Computed values

r²SCAN+rVV10 predicts that the reaction Hf(NMe2)4 → C8H23HfN4* + H* (by C-H scission; Hf(NMe2)4 = tetrakis(dimethylamido)hafnium) at a full inhibitor layer of butanal (bound by butanal → C4H7O* + ½ H2; 5.9 per nm²), less one molecule per cell, on clean (110) surface of molybdenum (simulation cell cross-section 1.54 nm²) (remark: not checked against measurements; a product has no bond to the surface, and might desorb) has a reaction energy (from the separated reactants to the adsorbed products) of 0.29 eV.
optB88-vdW//rev-vdW-DF2 predicts that the reaction Ru(chd)* → Ru* + chd* on Ru(10-11) (chd: 1,3-cyclohexadiene) (remark: this method puts whole depositions too far uphill) has a reaction energy (each species adsorbed separately) of -0.03 eV.